Calculated properties

| Crystal | Symmetry | System | Functional | Remark | Result |
|---|---|---|---|---|---|
| SnGe3O8 | C2/m | - | DFT-PBEsol | - | lowest Γ-point phonon frequency excluding acoustic modes (imaginary reported as negative) 133.8 cm^-1; average lattice thermal conductivity at 300 K 21.84 W/m-K; average lattice thermal conductivity of the isotopically pure crystal at 300 K 22.64 W/m-K |
| Ag3AsS4 | I-42m | - | DFT-PBEsol | - | lowest Γ-point phonon frequency excluding acoustic modes (imaginary reported as negative) 12.86 cm^-1 |
| L12 Pt3Ti | Pm-3m | - | EAM (force field) | - | lowest Γ-point phonon frequency excluding acoustic modes (imaginary reported as negative) 92.20 cm^-1 |
| Al3Ga4NP6 | R3m | - | SevenNet-0 (machine-learned potential) | - | lowest Γ-point phonon frequency excluding acoustic modes (imaginary reported as negative) 40.56 cm^-1 |
| MoGa2Al | I4/mmm | - | hybrid DFT (HSE06) | - | lowest Γ-point phonon frequency excluding acoustic modes (imaginary reported as negative) 145.7 cm^-1 |
| ScYNaKSe4 | P2/m | - | r2SCAN+D3(BJ) | - | lowest Γ-point phonon frequency excluding acoustic modes (imaginary reported as negative) 78.27 cm^-1; average high-frequency dielectric constant 5.609; direction-averaged n(0) 2.368 |
| InAg2Hf | Fm-3m | - | PET-OMAD-S (machine-learned potential) | - | lowest Γ-point phonon frequency excluding acoustic modes (imaginary reported as negative) 110.7 cm^-1 |
| Sn2GeSi | Fmm2 | - | GFN1-xTB (tight binding) | doubtful: it relaxed to a cell whose proportions differ from the given one's by over 8% | lowest Γ-point phonon frequency excluding acoustic modes (imaginary reported as negative) -32.30 cm^-1 |
| MgGa3Ba | I4mm | - | PET-OMAD-S (machine-learned potential) | - | lowest Γ-point phonon frequency excluding acoustic modes (imaginary reported as negative) 36.76 cm^-1 |
| CdBe3S2Se2 | R3m | in the Be3ZnS2Se2 lattice | DFT-PBEsol | - | lowest Γ-point phonon frequency excluding acoustic modes (imaginary reported as negative) 31.47 cm^-1; average high-frequency dielectric constant 6.360; direction-averaged n(0) 2.522; n_e − n_o 0.080 |
| Al2B5N6P | R3m | - | PET-OMat-S (machine-learned potential) | - | lowest Γ-point phonon frequency excluding acoustic modes (imaginary reported as negative) 112.3 cm^-1 |
| SnPb7Se8 | Fm-3m | - | DFT-PBEsol | - | lowest Γ-point phonon frequency excluding acoustic modes (imaginary reported as negative) 33.40 cm^-1 |
| K2PbSnSb2 | P3m1 | on the lattice of K2PbSnAs2 | DFT-PBEsol | - | lowest Γ-point phonon frequency excluding acoustic modes (imaginary reported as negative) 37.59 cm^-1 |
| CdPbSe2 | R-3m | - | PET-MAD-S 1.6 (machine-learned potential) | - | lowest Γ-point phonon frequency excluding acoustic modes (imaginary reported as negative) 55.77 cm^-1 |
| Ti2Ru3Ga | P4/mmm | - | DFT-PBEsol | - | lowest Γ-point phonon frequency excluding acoustic modes (imaginary reported as negative) 113.4 cm^-1 |
| Mn2Fr2BrCl5 | Amm2 | +2.4% [100] uniaxial strain | DFT (r2SCAN) | not the ground state | lowest Γ-point phonon frequency excluding acoustic modes (imaginary reported as negative) 21.07 cm^-1 |
| Cu3Au-type Mn3Ge | - | +1% (001) biaxial strain | hybrid DFT (HSE06) | doubtful | lowest Γ-point phonon frequency excluding acoustic modes (imaginary reported as negative) 146.4 cm^-1 |
| cassiterite (SnO2) | - | +1.6% [110] uniaxial strain | hybrid DFT (HSE06) | - | lowest Γ-point phonon frequency excluding acoustic modes (imaginary reported as negative) 136.3 cm^-1 |
| CdZnSe2 | P-4m2 | - | vdW-DF-C09 | - | lowest Γ-point phonon frequency excluding acoustic modes (imaginary reported as negative) 32.77 cm^-1 |
| Au2Na4PSb | Amm2 | - | DFT-PBEsol | - | lowest Γ-point phonon frequency excluding acoustic modes (imaginary reported as negative) 45.37 cm^-1 |
| WNbTa4 | C2/m | +1.6% (010) biaxial strain | PET-OMAD-S (machine-learned potential) | - | lowest Γ-point phonon frequency excluding acoustic modes (imaginary reported as negative) 95.36 cm^-1 |
| IrPdAl4 | C2/m | - | DFT-PBEsol | - | lowest Γ-point phonon frequency excluding acoustic modes (imaginary reported as negative) 80.14 cm^-1 |
| PbSiGe6 | I-4 | +2% biaxial strain in the (001) plane | PET-OMAD-S (machine-learned potential) | - | lowest Γ-point phonon frequency excluding acoustic modes (imaginary reported as negative) 55.40 cm^-1 |
| Bi2Sb2S3Se3 | R3m | - | r2SCAN+D3(BJ) | - | lowest Γ-point phonon frequency excluding acoustic modes (imaginary reported as negative) 16.31 cm^-1 |